Calculations on a (111)-oriented Ag₃Ni surface in No. 221 (11.3 Å thin film) with r2SCAN yield an E_vac − EF of 4.59 eV. Calculations on ZrSiN₂F₂ in No. 43 with PBEsol (remark: without LO-TO splitting) yield a top zone-centre optical mode of 1035 cm⁻¹. Calculations on Sn-site In (next to 2 Pb and 2 Sn) in PbSn₂Si in No. 25 (x_In = 12.5%) with PBE yield an a-axis lattice constant of 4.403 Å, a unit-cell edge length b of 4.594 Å, a lattice parameter c of 6.661 Å, a mean distance between the dopant and its 4 nearest neighbours of 2.859 Å and a ΔV_atom/V_atom of -0.363 %. Calculations on a neutral Si-on-Ir antisite (site 2 of 2) in Ir₂TaZrSi₂ in No. 31 (24-atom simulation cell) with PBEsol yield an electronic DOS in a window of about ±0.4 eV centered on the Fermi energy of 0.422 states/eV per atom. Calculations on a (100)-oriented SnGe₃ surface in No. 31 (H-capped slab of thickness 8.4 Å) with PBE yield an E_vac − E_VBM of 4.74 eV. Calculations on LiScS2 in P3m1 with PBE+D3(BJ) yield a calculated maximum gap around the Fermi energy of 0.720 eV and a calculated energy separation between the highest filled and lowest empty states of 0.720 eV. Calculations on NiIrSi₂ in No. 31 with PBE yield a volume of 13.5 Å^3/atom. Calculations on a neutral N vacancy (next to 1 Al and 3 In) in InAlN2 in P3m1 (36-atom cell) with WC (remark: doubtful) yield a total magnetic moment per cell of 0.000 μB and a largest atomic spin magnetic moment of 0.000 μB. Calculations on the (100) surface of BaFe2S4 in I4/m (7.3 Å film) with PBE (remark: doubtful: it includes the strain energy of another functional's geometry) yield a surface energy σ of 0.14 J/m². With PET-OMat-S (machine-learned potential), we obtain for a (100)-oriented NiTiSi₂ surface in No. 31 (3.8 Å thin film) a surface energy σ of 1.43 J/m². With PET-MAD-S 1.6 (machine-learned potential), we obtain for Ca3Hg3As2P in P-6 a ΔEf of -0.68 eV atom⁻¹. With PBEsol, we obtain for a sheet of Nb2STe2Se an a-axis lattice constant of 3.430 Å, a unit-cell edge length b of 6.024 Å, a mean NN distance of 2.566 Å, a thickness d from the bottommost to the topmost atom of 3.937 Å, an average nearest-neighbor distance around Se (CN = 3) of 2.582 Å and an average nearest-neighbor distance around Te (CN = 3) of 2.805 Å.